Calculated properties

Compound  Symmetry  Case  Method  Remark  Result  experiment
MoWO6  Amm2  -1.6% biaxial strain in the (001) plane  PBE  doubtful  hole eff. mass (directional harmonic avg.) 1.593 m_e  -
CdZrO2Br2  P4mm  -  LDA  doubtful  hole eff. mass (directional harmonic avg.) 1.622 m_e  -
CsBaClI2  Pmmm  -  PBEsol  doubtful  hole eff. mass (directional harmonic avg.) 0.796 m_e  -
Ga4Al4P3As5  Pm  -  r²SCAN  -  hole eff. mass (directional harmonic avg.) 0.276 m_e  -
ZrTiO4  Cmmm  +2% biaxial strain in the (001) plane, other dimensions held  PBE  -  hole eff. mass (directional harmonic avg.) 2.575 m_e; E(ε) − E(0) 11.06 meV per atom; mean biaxial stress (tension positive) 7.484 GPa  -
orthorhombic SiS2  Ibam  -0.75% uniaxial strain along [010]  PBE+D3(BJ)  -  hole eff. mass (directional harmonic avg.) 1.516 m_e; E(ε) − E(0) 0.030 meV per atom; uniaxial stress (+ tensile, − compressive) -0.041 GPa  -
CsTlCl2  P-3m1  -  PBE  -  hole eff. mass (directional harmonic avg.) 2.109 m_e; Voigt–Reuss–Hill shear modulus 6.06 GPa; E_VRH 16.01 GPa; single-crystal elastic constant C11 20.38 GPa; single-crystal elastic constant C12 11.67 GPa  -
SBr  Aea2  -  r²SCAN+rVV10  doubtful  hole eff. mass (directional harmonic avg.) 1.151 m_e  -
Ruddlesden–Popper Ba3Sn2O7  -  -  PBE  doubtful  hole eff. mass (directional harmonic avg.) 1.488 m_e  -
SnSiO4  R-3m  -  PBE  -  hole eff. mass (directional harmonic avg.) 2.417 m_e  -
Al2SeS  R3m  -  PBE+D3(BJ)  -  hole eff. mass (directional harmonic avg.) 0.513 m_e  -
Ge5SSeTe3  Cm  uniaxially strained by +1% along [010]  LDA  doubtful  hole eff. mass (directional harmonic avg.) 0.126 m_e  -
Hf2GeSiO8  Cmm2  +5.4% shear strain between [001] and [100]  PBEsol  -  hole eff. mass (directional harmonic avg.) 2.054 m_e; E(ε) − E(0) 11.17 meV per atom; shearing stress (τ) 6.283 GPa  -
zinc-blende AlP  F-43m  on the lattice of GaP  PBEsol  -  hole eff. mass (directional harmonic avg.) 0.346 m_e  -
GaAlP2  Pmn21  on the lattice of GaAlAs2  r²SCAN  -  hole eff. mass (directional harmonic avg.) 0.260 m_e  -
Li2AgH3  C2/m  -  BLYP  -  hole eff. mass (directional harmonic avg.) 0.224 m_e  -
cubic perovskite calcium hafnate  -  pressurized to 6 GPa  r²SCAN  doubtful  hole eff. mass (directional harmonic avg.) 1.242 m_e  -
Ba3SnTi2O9  P4/mmm  uniaxially strained by +0.8% along [001]  PBE  -  hole eff. mass (directional harmonic avg.) 1.276 m_e; E(ε) − E(0) 0.532 meV per atom; uniaxial stress (+ tensile, − compressive) 1.692 GPa  -
CuAlI4  -  ultrathin sheet, biaxial in-plane strain ε = +1%  PBE  -  hole eff. mass (directional harmonic avg.) 0.892 m_e; E(ε) − E(0) 1.170 meV per atom; average in-plane stress (tensile positive) 0.389 N/m  -
CsAu3O2  P-3m1  ε_biax = -0.75% in the (10-10) plane  TPSS  -  hole eff. mass (directional harmonic avg.) 0.623 m_e  -
Mg3ZnO4  R-3m  at 6 GPa  PBE  -  hole eff. mass (directional harmonic avg.) 1.151 m_e  -
CuBiBr4  R-3m  -  MS2  doubtful  hole eff. mass (directional harmonic avg.) 1.443 m_e  -
tetragonal STO  I4/mcm  sheared by +3% between the [110] and [001] axes  PBEsol  doubtful  hole eff. mass (directional harmonic avg.) 1.449 m_e  -
Mg4CdS5  I-4m2  -  vdW-DF-C09  -  hole eff. mass (directional harmonic avg.) 0.744 m_e  -
4H-silicon carbide  -  -3.6% biaxial strain parallel to (0001), zero out-of-plane strain  GFN1-xTB (tight binding)  -  hole eff. mass (directional harmonic avg.) 1.064 m_e; E(ε) − E(0) 51.56 meV per atom; mean biaxial stress (tension positive) -21.86 GPa  unstrained SiC (4H, P63mc): hole mass = 1 m_e (300 K)
MgCdSnGeO6  R3  ε_biax = -1.5% in the (0001) plane  vdW-DF-cx  -  hole eff. mass (directional harmonic avg.) 1.830 m_e; E(ε) − E(0) 5.399 meV per atom; mean biaxial stress (tension positive) -5.181 GPa  -
Cd2SSe  Cm  ε_biax = -0.5% in the (100) plane  PBE  -  hole eff. mass (directional harmonic avg.) 0.245 m_e; E(ε) − E(0) 0.339 meV per atom; mean biaxial stress (tension positive) -0.321 GPa  -
Zn4SnSiO8  F-43m  -  PBE  doubtful  hole eff. mass (directional harmonic avg.) 2.295 m_e  -
ScInY2O6  R3  -2% biaxial strain in the (10-10) plane  PBEsol  doubtful  hole eff. mass (directional harmonic avg.) 2.529 m_e  -
Al2TaNbN4O2  P1  -1.6% uniaxial strain along [100]  PBE  -  hole eff. mass (directional harmonic avg.) 2.305 m_e; E(ε) − E(0) 1.585 meV per atom; uniaxial stress (+ tensile, − compressive) -1.855 GPa  -
Ag2O3 (disilver trioxide)  Fdd2  uniaxially strained by +1.6% along [001]  PBE  -  hole eff. mass (directional harmonic avg.) 3.457 m_e; E(ε) − E(0) 0.176 meV per atom; uniaxial stress (+ tensile, − compressive) 0.462 GPa  -
BaSr2Sn3O9  P4/mmm  -  r²SCAN  doubtful  hole eff. mass (directional harmonic avg.) 1.475 m_e  -